First-principles data

* substitutional S on the O site near the interface of amorphous Al₂O₃ on monolayer MoS₂, d = 3.6 Å from interface 1 into a-Al₂O₃, local coordination 3 × Al: HISS (remark: one site in one model; a metastable level in HSE06; not converged with the cell's size; the same calculation in HSE06 missed its lab check) transition level above valence band of monolayer MoS2 (+1/0) 0.60 eV